Computed values

According to RPBE, diffusion of the F interstitial or interstitialcy along the (10-12) twin boundary in WC-type TaN (remark: not checked against measurements) has a defect formation energy at the boundary minus that of the same defect in bulk TaN of -3.17 eV.